According to r²SCAN, CdGeO3 ilmenite [R-3, rhombohedral] has a formation energy from the elements of -1.63 eV per atom.
According to r²SCAN, the (221) CsCl-type IrAl surface has a surface energy σ of 2.43 J m⁻².